Cu2SnSiP4 (I-4) / PBEsol / elastic stiffness coefficient c33: 122.8 GPa / elastic stiffness coefficient c44: 31.85 GPa / VRH Poisson's ratio: 0.390
Hf2ZrTaN4 (P3m1) / PBEsol / elastic stiffness coefficient c33: 558.0 GPa / elastic stiffness coefficient c44: 138.9 GPa / VRH Poisson's ratio: 0.256 / v_L (polycrystal): 6.415 km s⁻¹ / polycrystalline transverse sound velocity: 3.673 km s⁻¹ / Debye characteristic temperature from elastic data: 542.6 K
CaPtP (I4_1md) / PBEsol / elastic stiffness coefficient c33: 221.8 GPa / elastic stiffness coefficient c44: 42.14 GPa / orientationally averaged unscreened plasma frequency: 4.031 eV / Drude ħω_p (ab-plane component): 4.193 eV / intraband plasma frequency ω_p (E ∥ c): 3.685 eV / bulk resistivity × MFP, directional mean: 18.84 10⁻¹⁶ Ω m²
SrThCl6 (R-3) / PBEsol / elastic stiffness coefficient c33: 18.10 GPa / elastic stiffness coefficient c44: 9.62 GPa / v_L (polycrystal): 2.150 km s⁻¹ / polycrystalline transverse sound velocity: 1.284 km s⁻¹ / Debye characteristic temperature from elastic data: 133.0 K
NaInTe2 (I-42d) / optB88-vdW / elastic stiffness coefficient c33: 17.27 GPa / elastic stiffness coefficient c44: 9.84 GPa / VRH Poisson's ratio: 0.378 / v_L (polycrystal): 2.512 km s⁻¹ / polycrystalline transverse sound velocity: 1.114 km s⁻¹ / Debye characteristic temperature from elastic data: 110.8 K
TaW2N3 (P4/mmm) / r2SCAN / elastic stiffness coefficient c33: 749.7 GPa / elastic stiffness coefficient c44: 176.8 GPa / VRH Poisson's ratio: 0.243 / v_L (polycrystal): 6.782 km s⁻¹ / polycrystalline transverse sound velocity: 3.953 km s⁻¹ / Debye characteristic temperature from elastic data: 572.8 K
Pb3SSe2 (P-3m1) / r2SCAN / elastic stiffness coefficient c33: 78.70 GPa / elastic stiffness coefficient c44: 45.31 GPa / VRH Poisson's ratio: 0.263 / v_L (polycrystal): 3.454 km s⁻¹ / polycrystalline transverse sound velocity: 1.960 km s⁻¹ / Debye characteristic temperature from elastic data: 212.4 K
RbGaF4 (P4/mmm) / PBEsol / elastic stiffness coefficient c33: 88.08 GPa / elastic stiffness coefficient c44: 2.40 GPa / VRH Poisson's ratio: 0.362
Ti2RhC (P6_3/mmc) / PBEsol / elastic stiffness coefficient c33: 377.0 GPa / elastic stiffness coefficient c44: 51.44 GPa / VRH Poisson's ratio: 0.325 / v_L (polycrystal): 6.774 km s⁻¹ / polycrystalline transverse sound velocity: 3.449 km s⁻¹ / Debye characteristic temperature from elastic data: 497.5 K
Sr2ScTaO6 (P4/mmm) / PBEsol / elastic stiffness coefficient c33: 355.3 GPa / elastic stiffness coefficient c44: 84.83 GPa / VRH Poisson's ratio: 0.248 / v_L (polycrystal): 6.866 km s⁻¹ / polycrystalline transverse sound velocity: 3.974 km s⁻¹ / Debye characteristic temperature from elastic data: 556.4 K
Mg4PtPdGe2 (P-6m2) / PBEsol / elastic stiffness coefficient c33: 146.6 GPa / elastic stiffness coefficient c44: 42.26 GPa / VRH Poisson's ratio: 0.277 / v_L (polycrystal): 4.883 km s⁻¹ / polycrystalline transverse sound velocity: 2.713 km s⁻¹ / Debye characteristic temperature from elastic data: 346.0 K
BaGa4Al3 (P4/mmm) / PBEsol / elastic stiffness coefficient c33: 128.1 GPa / elastic stiffness coefficient c44: 44.59 GPa / VRH Poisson's ratio: 0.246 / v_L (polycrystal): 4.657 km s⁻¹ / polycrystalline transverse sound velocity: 2.702 km s⁻¹ / Debye characteristic temperature from elastic data: 323.0 K